Calculated properties

When In substituting for Au in PtAu2Zn in P4/mmm (1 in 16) is calculated with HISS, the density of states within about 0.4 eV of the Fermi energy is 0.161 states/eV per atom.

We ran HSE06 on La3CuSiSe7 in P63 and found that its calculated max. energy gap near EF is 2.339 eV and its calculated HOMO-LUMO energy gap ΔEHL is 2.339 eV.